Computed values

compound; case; theory; result
TS2 of Si-N scission by H3PO4(aq) (silicon nitride modeled as the cluster Si(NH2)3-NH2); "2 further explicit waters, etchant at 1 mol/L, associative path; at this point: Si-N breaks"; B3LYP-D4/C-PCM; "internuclear distance of the scissile Si–N bond to the leaving group 2.985 Å; absolute value of the imaginary frequency 98 1/cm"
transition state of the gas-phase ligand exchange Si(CH3)3(N(CH3)2) + GeH4 → SiH(CH3)3 + GeH3N(CH3)2; singlet path; ωB97X-D3(BJ); "length of the breaking Si–N bond 1.98 Å; Mayer bond index of the breaking Si···N bond 0.63; length of the breaking Ge–H bond 1.97 Å; Mayer bond index of the breaking Ge···H bond 0.29; forming Si–H bond length 1.68 Å; Mayer bond order of the developing silicon–hydrogen bond 0.59"
transition state of the gas-phase protolysis SiH(N(CH3)2)3 + N2H4 → SiH(N(CH3)2)2(NHNH2) + HN(CH3)2; singlet path; ωB97X-D3(BJ); "length of the breaking Si–N bond 1.94 Å; Mayer bond index of the breaking Si···N bond 0.72; length of the breaking H–N bond 1.32 Å; Mayer bond index of the breaking H···N bond 0.44; forming Si–N bond length 2.01 Å; Mayer bond order of the developing silicon–nitrogen bond 0.75"
the gas-phase ligand exchange SiH(N(CH3)2)3 + Zn(C2H5)2 → SiH(CH2CH3)(N(CH3)2)2 + Zn(N(CH3)2)(C2H5); -; ωB97X-D3(BJ); "first reactant's reacting Si–N bond length 1.72 Å; MBO of the reacting Si–N bond in reactant 1 1.14; Hirshfeld charge of Si in the first reactant 0.41 e; reacting Zn-C bond distance in reactant 2 1.96 Å; Mayer bond order of the second reactant's reacting zinc–carbon bond 0.97; Zn Hirshfeld charge (reactant 2) 0.48 e"
first activated complex in the rupture of the Si–N bond of Si(NHSiH3)(NH2)2–NHSiH3 (a cluster mimicking silicon nitride) by H2PO4⁻ in aqueous medium; "3 further explicit waters, etchant at 1 mol/L, associative path; at this point: Si-O forms"; B3LYP-D4/C-PCM; "internuclear distance of the scissile Si–N bond to the leaving group 1.744 Å; absolute value of the imaginary frequency 76 1/cm; forming Si–O bond distance 2.377 Å; ∠(incoming group···central atom–leaving group) 179 deg"
second TS of Si-N bond breaking in the Si₃N₄ model cluster Si(NH2)2(OH)-NH2 by HF2⁻ together with NH4⁺ in aqueous solution; "3 further explicit waters, etchant at 1 mol/L, its parts already together, associative path; at this point: Si-N breaks"; B3LYP-D4/C-PCM; "internuclear distance of the scissile Si–N bond to the leaving group 2.926 Å; absolute value of the imaginary frequency 68 1/cm"
second transition state of HF2⁻-induced Si-N bond cleavage, with NH4⁺ present, in the SiCN cluster model Si(CH2SiH3)(OH)2-NHSiH3 in aqueous solution; "3 further explicit waters, etchant at 1 mol/L, its parts already together, associative path; at this point: Si-N breaks"; B3LYP-D4/C-PCM; "internuclear distance of the scissile Si–N bond to the leaving group 2.486 Å; absolute value of the imaginary frequency 141 1/cm"
second transition state in the aqueous cleavage of the Si-N bond of SiF2-NH in the ring SiF2NH(SiH2NH)3 (a cluster model of silicon nitride) by acid hydrolysis with H3O⁺; "3 further explicit waters, etchant at 1 mol/L, associative path; at this point: H transfer"; B3LYP-D4/C-PCM; "internuclear distance of the scissile Si–N bond to the leaving group 1.867 Å; absolute value of the imaginary frequency 476 1/cm"
intermediate in the aqueous cleavage of the Si-N bond of SiF3-NHSiH3 (a cluster model of silicon nitride) by acid hydrolysis with H3O⁺; "no further explicit waters, etchant at 1 mol/L, associative path; at this point: adduct"; B3LYP-D4/C-PCM; "internuclear distance of the scissile Si–N bond to the leaving group 1.882 Å; new Si–O bond length 1.868 Å; angle between the newly formed bond and the leaving-group bond 177 deg"